Simulation summary

Q: What does r2SCAN+U give for LaGdCuTiO6 [P21]?
A: The energy above competing phases is 29 meV/atom.

Task: estimate the HSE06 result for Ba3Sc2IrO9 [P-3m1, No. 164].
Answer: static dielectric constant 30.3

Q: What does r2SCAN, from the optical spectrum give for Bi2InO6 [P4_2/mnm, No. 136]?
A: The plasma energy of the free electrons is 2.56 eV.

Task: estimate the r2SCAN+rVV10 result for ZnGa2GeAs4 [I-4, No. 82].
Answer: bulk modulus 74 GPa

Q: What does HSE06 give for Al3SiCN3 [Pmn2_1, No. 31] (temperature: 300)?
A: The lattice thermal conductivity in its best direction at 300 K by the Boltzmann equation in HSE06 is 182.99 W/(m K), the mean lattice thermal conductivity with one isotope of each element at 300 K by the Boltzmann equation in HSE06 is 182.38 W/(m K), the share of the heat-carrying phonons' scattering that is by four-phonon collisions at 300 K by the Boltzmann equation in HSE06 is 1.6 %, the free path beyond which half of the heat is carried at 300 K by the Boltzmann equation in HSE06 is 283.1 nm, the lattice thermal conductivity along a at 300 K by the Boltzmann equation in HSE06 is 177.19 W/(m K) and the lattice thermal conductivity along b at 300 K by the Boltzmann equation in HSE06 is 181.58 W/(m K).

Q: What does vdW-DF-cx give for Ge2S3 [P6_3/mmc, No. 194]?
A: The formation energy is -0.30 eV per atom.

Task: estimate the r2SCAN result for KV4O10F [Cm, No. 8].
Answer: magnetic moment 0.00 μB per atom

Task: estimate the r2SCAN result for Ti3W4Si4N13 [P-3m1, No. 164].
Answer: bulk modulus 121 GPa

Task: estimate the r2SCAN+rVV10 result for Cu2Mg2Hg3CdGa2Te10 [C2, No. 5].
Answer: lattice thermal conductivity along a at 300 K by the Boltzmann equation in r2SCAN 1.23 W/(m K), lattice thermal conductivity along b at 300 K by the Boltzmann equation in r2SCAN 0.64 W/(m K), lattice thermal conductivity along c at 300 K by the Boltzmann equation in r2SCAN 1.23 W/(m K), free path beyond which half of the heat is carried at 300 K by the Boltzmann equation in r2SCAN 24.0 nm, mean lattice thermal conductivity with one isotope of each element at 300 K by the Boltzmann equation in r2SCAN 1.04 W/(m K) and share of the heat-carrying phonons' scattering that is by four-phonon collisions in r2SCAN with dispersion forces at 300 K 25 %

Q: What does r2SCAN give for PbBiMnO4 [Pbam, No. 55]?
A: The theoretical band gap is 0.94 eV.

Q: What does Eliashberg theory (on r2SCAN's linear response, with PBEsol's spin-orbit correction) give for TlSn2SbTe2 [P-3m1, No. 164] (spin-orbit: if heavy)?
A: The superconducting temperature by isotropic Eliashberg theory in r2SCAN, with any correction for spin-orbit coupling is 5.5 K, the superconducting temperature by anisotropic Eliashberg theory in r2SCAN, with any correction for spin-orbit coupling is 5.6 K, the electron-phonon coupling λ in r2SCAN, with any correction for spin-orbit coupling is 1.06, the logarithmic mean energy of the phonons that couple in r2SCAN, with any correction for spin-orbit coupling is 7.2 meV, the Sommerfeld coefficient γ in r2SCAN, with any correction for spin-orbit coupling is 16.34 mJ/(mol K²) and the London penetration depth without defects in r2SCAN, with any correction for spin-orbit coupling is 81 nm.

Task: estimate the HSE06 result for ordered Ge0.5Si0.5 [Pnma, No. 62].
Answer: least vertical distance from the electrons' band to the next, near its edge, in HSE06, up to 5 eV 0.00 eV

Q: What does AMSET without the carriers' screening of phonons (r2SCAN's bands fitted to HSE06's, with spin-orbit coupling) give for stannite Cu2HgGeS4?
A: The mobility of electrons at 600 K by AMSET is 153 cm²/(V s), the peak power factor with electrons at 600 K by AMSET is 5.7 μW/(cm K²), the Seebeck coefficient with 10¹⁹ electrons per cm³ at 600 K by AMSET is -170 μV/K, the peak figure of merit with electrons at 600 K for an assumed lattice is 0.27, the mobility of electrons at 600 K by AMSET along the second-best axis is 151 cm²/(V s) and the rate at which polar phonons scatter electrons in the pure crystal at 600 K is 59.7 per ps.

Q: What does a photodiode's simulation (drift-diffusion, with HSE06's gap and AMSET on r2SCAN's bands) give for CsGaSb4 [Pnma, No. 62] (wavelength: 670, thickness: 2000, diameter: 20, bias: 3, gap: HSE06, bands: semilocal)?
A: The photodiode bandwidth is 9.79 GHz, the quantum efficiency at 670 nm is 100 %, the bandwidth-efficiency product is 9.79 GHz and the saturation current density is 690.6 A/cm².

Task: estimate the r2SCAN result for the (11-21) face of Ta5Nb2 [P6/mmm, No. 191].
Answer: work function 3.84 eV

Q: What does r2SCAN give for B2 FeCo?
A: The shear modulus is 118 GPa and the Young's modulus is 297 GPa.